With HISS, we obtain for a complex of added fluorine and a trivalent carbon center (back-bonded to three Si) near the interface in structural model 3 of SiO2-covered polar-face 4H-SiC (in the 4H-SiC, 0.9 Å away from interface 2 with SiO2, C face (000-1)) (remark: one site in one model; the site was built around H, so may be tight; a lower structure may be missing; not checked against measurements) a passivation reaction energy (negative if exothermic) exchanging atoms with F2 molecules (Fermi level at mid-gap of 4H-SiC) of -2.77 eV and a passivation reaction energy (negative if exothermic) from HF, releasing 1/2 H2 (Fermi level at mid-gap of 4H-SiC) of 0.27 eV.
Calculations on a V_O–2F complex near the Al2O3/As-terminated In0.5Ga0.5As(001) interface (in amorphous Al2O3, 1.0 Å from interface 1, where the upper (001) face of In0.5Ga0.5As, terminated by As, meets Al2O3) with HISS (remark: one site in one model; includes a wider rearrangement of the stack; not checked against measurements) yield a passivation reaction energy (negative if exothermic) exchanging atoms with F2 molecules (Fermi level at mid-gap of In0.5Ga0.5As) of -9.89 eV and a passivation reaction energy (negative if exothermic) from 2 HF, releasing H2 (Fermi level at mid-gap of In0.5Ga0.5As) of -3.81 eV.
With DFT (r2SCAN), we obtain for an O vacancy with added F near the interface of SiO2 on the polar faces of Al0.25Ga0.75N (1.0 Å into the amorphous SiO2 from interface 1, the metal face, (0001), of Al0.25Ga0.75N against SiO2) (remark: one site in one model; includes a wider rearrangement of the stack; not checked against measurements) a passivation reaction energy (negative if exothermic) exchanging atoms with F2 molecules (Fermi level at mid-gap of Al0.25Ga0.75N) of -5.95 eV and a passivation reaction energy (negative if exothermic) from HF, releasing 1/2 H2 (Fermi level at mid-gap of Al0.25Ga0.75N) of -3.13 eV.
Calculations on a V_O–F pair near the orthorhombic HfO2(100)/amorphous SiO2 heterointerface (orthorhombic HfO2 side, distance to interface 1 = 0.7 Å) with hybrid DFT (HSE06) (remark: one site in one model; a lower state of another sort isn't counted; not checked against measurements) yield a passivation reaction energy (negative if exothermic) exchanging atoms with F2 molecules (Fermi level at mid-gap of orthorhombic HfO2) of -4.73 eV and a passivation reaction energy (negative if exothermic) from HF, releasing 1/2 H2 (Fermi level at mid-gap of orthorhombic HfO2) of -1.83 eV.
Calculations on an O vacancy with added F near the interface of amorphous HfO2 on amorphous InGaZnO4 (2.0 Å into the amorphous InGaZnO4 from interface 2) with hybrid DFT (HSE06) (remark: one site in one model; a nearby site is lower; a lower state of another sort isn't counted; a lower structure may be missing; not checked against measurements) yield a passivation reaction energy (negative if exothermic) exchanging atoms with F2 molecules (Fermi level at mid-gap of amorphous InGaZnO4) of -2.50 eV and a passivation reaction energy (negative if exothermic) from HF, releasing 1/2 H2 (Fermi level at mid-gap of amorphous InGaZnO4) of 0.40 eV.
Calculations on the Si₂N dangling-bond center near the Si(001)–Si2N2O interface after F addition (a-Si2N2O side of interface 1, d = 4.6 Å) with hybrid DFT (HSE06) (remark: one site in one model; the site was built around H, so may be tight; a lower structure may be missing; not checked against measurements) yield a passivation reaction energy (negative if exothermic) exchanging atoms with F2 molecules (Fermi level at mid-gap of Si) of -0.96 eV and a passivation reaction energy (negative if exothermic) from HF, releasing 1/2 H2 (Fermi level at mid-gap of Si) of 1.95 eV.
Calculations on a V_O–2F complex near the a-HfO2/monolayer WS2 interface (a-HfO2 side of interface 1, d = 1.1 Å) with HSE06+D3(BJ) (remark: one site in one model; the defect moves or rebonds away from this site; a lower structure may be missing; not checked against measurements) yield a passivation reaction energy (negative if exothermic) exchanging atoms with F2 molecules (Fermi level at mid-gap of monolayer WS2) of -6.99 eV and a passivation reaction energy (negative if exothermic) from 2 HF, releasing H2 (Fermi level at mid-gap of monolayer WS2) of -1.18 eV.